DFT-HSE06 run on tetragonal CsFH₂Sr (No. 123) finished: calculated smallest valence-to-conduction band separation at the same k-point = 3.76 eV, calculated SOC-corrected band gap = 3.76 eV